crystal; space group; system; functional; remark; result; experiment
HfS3; P21/m; Sb substituting for S (site 3 of 3), 1 in 24; r2SCAN+D3(BJ)-ATM; -; "calculated widest gap near the Fermi level 0.288 eV; calculated gap between filled and empty levels 0.288 eV"; undoped HfS3 (ZrSe3 type, P21/m): optical gap = 1.95 eV (diffuse reflectance spectroscopy)
CaAgBi; Cmc21; neutral Cu interstitial, 24-atom cell, from the pure elements; BLYP; doubtful: it includes the strain energy of another functional's geometry; defect formation energy 1.62 eV; -
Co3PtPd2; C2/m; (100) surface, 21.9 Å film; GGA-PBEsol; -; work function 4.90 eV; -
TiWAl6; C2/m; neutral Ti on the Al site (next to 8 Al, 1 Ti and 3 W), 24-site supercell, all Δμ = 0 relative to the elemental phases; PET-OMat-S (machine-learned potential); -; defect formation energy 0.54 eV; -
Hg2ZnTe3(100) slab; I-4m2; slab thickness = 9.0 Å; HSE; -; electron affinity 3.88 eV; -
titanium(II) oxide; P-62m; Ti-site Ru (6-fold site), 1 of 18 replaced; r²SCAN; -; density of states within about 0.4 eV of the Fermi level 0.225 states/eV per atom; -
KBaSb(11-20) slab; P63/mmc; slab thickness = 6.0 Å; HSE; -; calculated band gap 0.52 eV; -
Ti2V2W3; R-3m; -; GGA-PBEsol; -; bulk modulus 220 GPa; -
CdGa2GeO6; C2/c; (001) surface, 7.9 Å film; r²SCAN; -; ionization energy 6.89 eV; -
Pt7Ag5(100) slab; P2/m; slab thickness = 11.9 Å; r2SCAN+SOC; -; density of states within about 0.2 eV of the Fermi level 0.813 states/eV per atom; -
Ca2Pd2Ga; C2/c; -; GGA-PBEsol; -; density of states within about 0.2 eV of the Fermi level 0.353 states/eV per atom; -
ordered In0.2Ga0.8N; Cm; neutral missing Ga atom (site 1 of 4), 30-atom host supercell; HSE; -; "calculated gap between filled and empty levels 0.568 eV; net spin moment of the cell 3 μB; largest spin moment on one atom 0.639 μB"; -
LaCu2; I41/amd; (100) surface, 11.9 Å film; SG4; doubtful: it includes the strain energy of another functional's geometry; surface energy 1.20 J/m2; -
InB4Sb5(100) slab; Imm2; slab thickness = 3.7 Å; HSE; -; calculated band gap 1.57 eV; -
TaWS3Se; P1; Se-site Bi (next to 2 Ta and 1 W), 1 of 4 replaced; r2SCAN+D3(BJ); -; substitution energy 1.92 eV; -
ilmenite NiTiO3; R-3; K substituting for Ti, 1 in 8; HSE; not the ground state; "calculated gap between filled and empty levels 1.917 eV; net spin moment of the cell 13 μB; largest spin moment on one atom 1.744 μB"; -
VMoF6(10-10) slab; R-3; slab thickness = 4.5 Å; r2SCAN+rVV10; -; net moment 0.62 μB/atom; -
Mg3Ga; R-3m; (10-11) surface, 10.4 Å film; r²SCAN; -; "mean distance to the nearest neighbour 2.901 Å; distance between the film's outermost nuclei 7.838 Å; shortest distance between two atoms 2.833 Å"; -
ScZr3Ru4; R-3m; -; MACE-MPA-0 (machine-learned potential); -; lowest optical phonon at the zone centre (negative if imaginary) 129.3 cm⁻¹; -
zinc monoselenide(110) slab; P42/mnm; slab thickness = 12.1 Å; HSE; doubtful: the cell's symmetry or starting geometry may have kept it from a lower structure; calculated smallest direct gap 0.683 eV; bulk ZnSe (F-43m): band gap = 2.67 eV (300 K, direct)
potassium monouranate(001) slab; I4/mmm; slab thickness = 6.6 Å; HSEsol; -; calculated band gap 4.01 eV; -
AgCu2TiS4; I-42m; S-site Br, 1 of 16 replaced; MACE-MPA-0 (machine-learned potential); -; substitution energy -0.51 eV; -
L12 FePd3; Pm-3m; (311) surface, 6.9 Å film; AM05; -; net moment 1.06 μB/atom; -
Sr3Ni3Ga4(11-20) slab; R3m; slab thickness = 15.4 Å; r²SCAN; -; "mean distance to the nearest neighbour 2.572 Å; distance between the film's outermost nuclei 14.52 Å; shortest distance between two atoms 2.287 Å"; -
V8Zn; I4/mmm; neutral missing vanadium atom (next to 13 V and 1 Zn), supercell of 27 atoms, under zinc-rich conditions; MACE-MPA-0 (machine-learned potential); -; defect formation energy 2.64 eV; -
Cu2HfSe3; P21/m; ultrathin sheet, 1L nanosheet; r2SCAN+D3(BJ)-ATM; -; calculated band gap 0.60 eV; -
Si4CGe3; Pmm2; C-site Sn, 1 of 4 replaced; PBE0-1/3+SOC; -; "calculated widest gap near the Fermi level 1.495 eV; calculated gap between filled and empty levels 1.495 eV"; -
SrScCuSeTe2(110) slab; Cmcm; slab thickness = 11.9 Å; HSE; -; "mean distance to the nearest neighbour 2.636 Å; distance between the film's outermost nuclei 11.34 Å; shortest distance between two atoms 2.369 Å"; -
Ba2GaAsP; Pmmn; -; GGA-PBEsol; -; energy of formation -0.89 eV/atom; -
Co4B6O13; I-43m; Cu substituting for Co, 1 in 8; B3LYP; not the ground state; "calculated widest gap near the Fermi level 2.523 eV; calculated gap between filled and empty levels 1.818 eV; net spin moment of the cell 22 μB; largest spin moment on one atom 2.604 μB"; -
SrBiAs; Cmcm; neutral As on the Bi site, 30-site supercell, all Δμ = 0 relative to the elemental phases; DFT-LDA; doubtful: it includes the strain energy of another functional's geometry; defect formation energy 0.17 eV; -
Pt3Sn(0001) slab; P63/mmc; slab thickness = 9.2 Å; r²SCAN; -; surface energy 1.19 J/m2; -